{"formula": "Si", "sg": "Fd-3m", "case": "Tl on Si's site at the intrinsic stacking fault on (111), charge -1", "xc": "r²SCAN (VASP)", "Bader charge of Tl (on the site nearest the fault plane) [e]": -0.3, "shortest Tl-Si distance (on the site nearest the fault plane) [Å]": 2.538, "displacement of Tl off its site (on the site nearest the fault plane) [Å]": 0.03, "Bader charge of Tl (far from the fault) [e]": -0.3, "shortest Tl-Si distance (far from the fault) [Å]": 2.525, "displacement of Tl off its site (far from the fault) [Å]": 0.00}
{"formula": "SiC", "sg": "P6₃mc", "case": "Tl on Si's site at the quadruple Shockley stacking fault (4,4) on (0001), 4H polytype, Zhdanov symbol read towards the Si-terminated face, charge state q = -1", "xc": "r²SCAN (VASP)", "Bader charge of Tl (on the site nearest the fault plane) [e]": 0.8, "shortest Tl-C distance (on the site nearest the fault plane) [Å]": 2.163, "displacement of Tl off its site (on the site nearest the fault plane) [Å]": 0.00, "Bader charge of Tl (far from the fault) [e]": 0.8, "shortest Tl-C distance (far from the fault) [Å]": 2.163, "displacement of Tl off its site (far from the fault) [Å]": 0.01}
{"formula": "additional thallium atom in the amorphous InGaZnO₄ matrix", "case": "charge +1 e, most stable site in each amorphous cell, cell-averaged", "xc": "r²SCAN", "remark": "a learned potential made the glass; charge or spin leaves the guest in some cells", "Bader charge of Tl [e]": 1.06, "net spin moment [μB]": 0}
{"formula": "InSb", "sg": "F-43m", "case": "Tl on In's site at the intrinsic stacking fault on (111), q = 0", "xc": "r²SCAN (VASP)", "Bader charge of Tl (on the site nearest the fault plane) [e]": 0.2, "shortest Tl-Sb distance (on the site nearest the fault plane) [Å]": 2.883, "displacement of Tl off its site (on the site nearest the fault plane) [Å]": 0.01, "Bader charge of Tl (far from the fault) [e]": 0.2, "shortest Tl-Sb distance (far from the fault) [Å]": 2.879, "displacement of Tl off its site (far from the fault) [Å]": 0.01}
{"formula": "InP", "sg": "F-43m", "case": "Tl on In's site at the antiphase boundary on (110), after a lateral shift from the ideal structure, charge state 0", "xc": "r²SCAN", "Bader charge of Tl (on the site nearest the fault plane) [e]": 0.29, "distance from Tl to its nearest atom (on the site nearest the fault plane) [Å]": 2.627, "Bader charge of Tl (far from the fault) [e]": 0.56, "distance from Tl to its nearest atom (far from the fault) [Å]": 2.605, "relaxation volume (far from the fault) [Å³]": 3.3}
{"formula": "AlN", "sg": "P63mc", "case": "Tl on Al's site at the I1 stacking fault on (0001), charge 0", "xc": "r²SCAN", "Bader charge of Tl (on the site nearest the fault plane) [e]": 1.13, "distance from Tl to its nearest atom (on the site nearest the fault plane) [Å]": 2.159, "Bader charge of Tl (far from the fault) [e]": 1.14, "distance from Tl to its nearest atom (far from the fault) [Å]": 2.158, "relaxation volume (far from the fault) [Å³]": 11.4}
{"formula": "GaAs", "sg": "F-43m", "case": "Tl on Ga's site at the coherent twin boundary on (111), rotation-type twin, total supercell charge 0", "xc": "r²SCAN (VASP)", "Bader charge of Tl (on the site nearest the fault plane) [e]": 0.4, "shortest Tl-As distance (on the site nearest the fault plane) [Å]": 2.638, "displacement of Tl off its site (on the site nearest the fault plane) [Å]": 0.01, "Bader charge of Tl (far from the fault) [e]": 0.4, "shortest Tl-As distance (far from the fault) [Å]": 2.634, "displacement of Tl off its site (far from the fault) [Å]": 0.00}
{"formula": "GaSb", "sg": "F-43m", "case": "Tl on Ga's site at the coherent twin boundary on (111), rotation-type twin, total supercell charge 0", "xc": "r²SCAN", "Bader charge of Tl (on the site nearest the fault plane) [e]": 0.12, "distance from Tl to its nearest atom (on the site nearest the fault plane) [Å]": 2.827, "Bader charge of Tl (far from the fault) [e]": 0.11, "distance from Tl to its nearest atom (far from the fault) [Å]": 2.824, "relaxation volume (far from the fault) [Å³]": 14.9}
{"formula": "additional Tl atom in organosilicate glass (SiCOH) with a 25% fraction of CH₂ bridging groups", "case": "charge 0 e, most stable site in each amorphous cell, cell-averaged", "xc": "r²SCAN", "remark": "the glass is a bond-switching model", "Bader charge of Tl [e]": 0.14, "net spin moment [μB]": 1}